First-principles data

## F-terminated m-HfO2(-111) (18.3 F nm⁻²), surface Hf atom (bonded to 5 F and 2 O, and to Cl of the adsorbate; 1.0 Å below the adsorbate-free surface's top heavy atom) beside intact adsorbed TaCl5, 0.76 nm⁻² coverage
r2SCAN on r2SCAN+rVV10 geometries results
remark: the surface is metastable, as it has a lower form; partly dissociated, with a bond stretched by over 18%; a bond of the surface opens
ground-state Bader charge of Hf: 2.76 e